We ran transition-state theory on optB88-vdW//r²SCAN+rVV10 on the reaction [C4H9S]* + MoCl5 → Cl* + [C4H9S]MoCl4 at a full inhibitor layer of butanethiol (bound by BuSH + OH* → C4H9S* + H2O; 2.7 per nm²) on a-TiO2 slab with 4.1 surface OH per nm² (at a gas pressure of 10 Pa, in a 1.46 nm² simulation cell) (remark: not checked against measurements; from a constrained structure, not a true saddle; one patch of a glass that a learned potential made; the products lie above the transition state; with estimated vibrations) and found that its kB T² d ln k/dT for the reaction from the adsorbed state at 400 °C is 0.18 eV, its log10(k/s⁻¹) from the adsorbed state at 400 °C is 11.8 and its decadic logarithm of the reaction probability per incident molecule at 400 °C is 0.0. We ran transition-state theory on optB88-vdW//r²SCAN+rVV10 on the reaction N-H* + SiPh(OMe)3 → N-SiPh(OMe)2* + MeOH (SiPh(OMe)3 = trimethoxy(phenyl)silane) on amorphous Si3N4 with 4.3 NH2 and 4.3 NH per nm² (1.16 nm² cell, gas at 10 Pa) (remark: r2SCAN+rVV10 missed its lab check on sticking probabilities; its edge-sharing tetrahedra may be unusually reactive; one patch of a glass that a learned potential made; the adsorbed and transition states count from slightly different forms of the surface; the slab has a lower form) and found that its kB T² d ln k/dT for the reaction from the adsorbed state at 250 °C is 1.26 eV and its log10(k/s⁻¹) from the adsorbed state at 250 °C is -1.3. We ran transition-state theory on ωB97M-V//r²SCAN+rVV10 on the reaction Ru(chd)(CO)3 → Ru(chd)(CO)2* + CO (Ru(chd)(CO)3 = tricarbonyl(1,3-cyclohexadiene)ruthenium) at a full inhibitor layer of bis(dimethylamino)dimethylsilane (bound by SiMe2(NMe2)2 + H* → SiC4H12N* + C2H7N; 2.1 per nm²), less one molecule per cell, on a-SiO2 slab with 4.1 surface OH per nm² (at a gas pressure of 10 Pa, in a 1.45 nm² simulation cell) (remark: not checked against measurements; one patch of a glass that a learned potential made; the reference layer relaxed to a lower form; the slab has a lower form; with estimated vibrations) and found that its kB T² d ln k/dT for the reaction from the adsorbed state at 250 °C is 1.40 eV, its log10(k/s⁻¹) from the adsorbed state at 250 °C is 1.0, its log10 of the rate constant of the reverse reaction in s⁻¹ at 250 °C is 10.1, its Ea for desorption of the gaseous product (Arrhenius, 250 °C) is 0.22 eV, its log10 of the first-order rate constant for desorption of the gaseous product in s⁻¹ at 250 °C is 11.4 and its decadic logarithm of the reaction probability per incident molecule at 250 °C is -10.7. When the reaction butanal → C4H7O* + H* (by C-H scission) on bare Ru(0001) slab (at a gas pressure of 10 Pa, in a 1.01 nm² simulation cell) is calculated with transition-state theory on optB88-vdW//r²SCAN+rVV10 (remark: r2SCAN+rVV10 missed its lab check on sticking probabilities), the kB T² d ln k/dT for the reaction from the adsorbed state at 250 °C is 0.11 eV, the log10(k/s⁻¹) from the adsorbed state at 250 °C is 11.9, the log10 of the rate constant of the reverse reaction in s⁻¹ at 250 °C is 6.9 and the decadic logarithm of the reaction probability per incident molecule at 250 °C is 0.0. We ran transition-state theory on rev-vdW-DF2//r²SCAN+rVV10 on the reaction OH* + BuSH → SBu* + H2O (BuSH = butanethiol) on amorphous InGaZnO4 with 6.9 OH per nm² (1.16 nm² cell, gas at 10 Pa) (remark: this method missed its lab check on sticking probabilities; one patch of a glass that a learned potential made; the slab has a lower form) and found that its kB T² d ln k/dT for the reaction from the adsorbed state at 250 °C is 0.23 eV, its log10(k/s⁻¹) from the adsorbed state at 250 °C is 10.4 and its decadic logarithm of the reaction probability per incident molecule at 250 °C is -1.2. When the reaction MoO2(acac)2 → C10H13MoO6* + H* (by C-H scission; MoO2(acac)2 = bis(acetylacetonato)dioxomolybdenum) at a full inhibitor layer of butanethiol (bound by BuSH → C4H9S* + ½ H2; 5.9 per nm²), less one molecule per cell, on bare Mo(110) slab (at a gas pressure of 10 Pa, in a 1.54 nm² simulation cell) is calculated with transition-state theory on r²SCAN+rVV10 (remark: not checked against measurements; an unconfirmed saddle; with estimated vibrations), the kB T² d ln k/dT for the reaction from the adsorbed state at 250 °C is 1.30 eV, the log10 of the attempt frequency for reaction from the adsorbed state in s⁻¹ at 250 °C is 9.4, the log10(k/s⁻¹) from the adsorbed state at 250 °C is -3.1 and the decadic logarithm of the reaction probability per incident molecule at 250 °C is -14.4. When the reaction O-H* + Mo(NMe2)4 → O-Mo(NMe2)3* + HNMe2 (Mo(NMe2)4 = tetrakis(dimethylamido)molybdenum) on hydroxylated monoclinic ZrO2(-111) with 4.5 bridging OH nm⁻² (at a gas pressure of 10 Pa, in a 1.33 nm² simulation cell) is calculated with transition-state theory on r²SCAN+rVV10 (remark: this method missed its lab check on sticking probabilities; a lower path may exist; includes a rearrangement of the surface; its electronic state is in doubt), the kB T² d ln k/dT for the reaction from the adsorbed state at 250 °C is 0.59 eV, the log10 of the attempt frequency for reaction from the adsorbed state in s⁻¹ at 250 °C is 12.4 and the log10(k/s⁻¹) from the adsorbed state at 250 °C is 6.7. We ran transition-state theory on r²SCAN+rVV10 on the reaction Mo(cht)(CO)3 → Mo(cht)(CO)2* + CO* (Mo(cht)(CO)3 = tricarbonyl(cycloheptatriene)molybdenum) on bare C54-TiSi2(001) slab (at a gas pressure of 10 Pa, in a 1.57 nm² simulation cell) (remark: this method missed its lab check on sticking probabilities; a lower, reacted state exists; a structure isn't fully relaxed; includes a rearrangement of the surface; other bonds change too; the adsorbed molecule has a nearly broken bond; the slab has a lower form) and found that its kB T² d ln k/dT for the reaction from the adsorbed state at 250 °C is 0.34 eV, its log10 of the attempt frequency for reaction from the adsorbed state in s⁻¹ at 250 °C is 13.3, its log10(k/s⁻¹) from the adsorbed state at 250 °C is 10.1 and its log10(forward TOF / s⁻¹) at 250 °C, without the back reaction is 4.1.